According to r2SCAN with HSE06 band edges, an Y-on-Ga antisite defect (Y_Ga) in Ga5Y3O12 (space group Ia-3d, No. 230) (site 16a at 0 0 0) has a zero phonon line (electron capture at charge +1) of 4.55 eV, a relaxation energy (electron capture at charge +1) of 1.28 eV, a mean phonon energy (electron capture at charge +1) of 54 meV, a lower bound on the Huang Rhys factor (electron capture at charge +1) of 23.5, a classical barrier to nonradiative capture (electron capture at charge +1) of 2.09 eV and an emission peak if radiative (electron capture at charge +1) of 3.27 eV.
At the r²SCAN level, a Sn-on-Hf substitution neighboring a Ti-on-Hf substitution (Sn_Hf–Ti_Hf) in monoclinic HfO2 (space group P21/c, No. 14) shows a lowest energy found relative to the nearest pair (charge 0, 4.54 Å apart) of 0.04 eV.
At the r²SCAN level, BaMo2(PO4)3 (space group R-3c) shows a site moments (Mo) of 1.40 μB.
At the r²SCAN level, an YAgC2O6(001) slab (space group C2/c, No. 15) (top layer O, then O and CO, from the bulk band edges) shows an electron affinity of 3.49 eV.
According to DD-RSH-CAM, O vacancy in RbSmO2 (space group R-3m) (remark: further charges may be stable; 4f levels left out) has a transition level above valence band (+2/+1) of 3.86 eV, a transition level below conduction band (+2/+1) of 2.66 eV, a transition level above valence band (+1/0) of 5.28 eV and a transition level below conduction band (+1/0) of 1.25 eV.
According to r²SCAN, the (010) surface of ErGa (space group Cmcm) (ending in Er over Ga) has a work function of 3.03 eV.
At the r²SCAN level, a dilute Rh impurity in L10 PtFe (space group P4/mmm, No. 123) (remark: it replaces Pt; with a chemical potential of -0.61 eV for the replaced atom) shows a heat of solution from its element of -0.21 eV.
According to r²SCAN, a La2O4(001) slab (space group C2/m, No. 12) (top layer O, then La, from the bulk band edges) has an electron affinity of 1.34 eV.
According to r2SCAN+U, the (001) facet of fenaksite (FeNaKSi4O10) (top layer O, then O and NaFe, from the bulk band edges) has an ionization energy of 5.15 eV.
At the r2SCAN with HSE06 band edges level, Ba vacancy in BaGeTeO6 (space group P-6c2) (in the growth that favours it most) shows a formation energy with Fermi level at valence band top (charge +2) of 2.46 eV, a formation energy with Fermi level at valence band top (charge +1) of 4.53 eV, a formation energy with Fermi level at valence band top (charge -1) of 6.40 eV and a formation energy with Fermi level at valence band top (charge -2) of 8.26 eV.
At the r2SCAN with HSE06 band edges level, Al on Ge's site in CdZnGe2P4 (space group I-4) (site 2d at 0 0.5 0.75) shows a transition level above valence band (0/-1) of 0.03 eV and a transition level below conduction band (0/-1) of 1.82 eV.
According to r2SCAN+rVV10, a RuK2Cl6(11-1) slab (space group C2/m, No. 12) (top layer KCl2, then Cl) has a tensile surface stress averaged over directions of 0.1 N/m.